{"formula": "Si4C3Ge", "sg": "Pmm2", "xc": "GGA-PBEsol", "remark": "without LO-TO splitting", "top optical phonon [cm⁻¹]": 798}